| formula | symmetry | case | functional | remark | maximum zone-center phonon frequency (no LO-TO splitting) [1/cm] |
|---|---|---|---|---|---|
| Mg2BrI3 | Pm | -1.5% uniaxial strain along [010] | MACE-MPA-0+D3(BJ) (machine-learned potential) | without LO-TO splitting | 278 |